Computed values

compound, symmetry, case, functional, result
CrRh3Ir12, "P4/mmm, No. 123", 193Ir Mössbauer spectrum, r²SCAN, mean isomer shift against Ir metal 0.35 mm/s
YNiIrGe2, P4/nmm, -, r²SCAN, mean interband ε2 from 800 to 2500 nm 30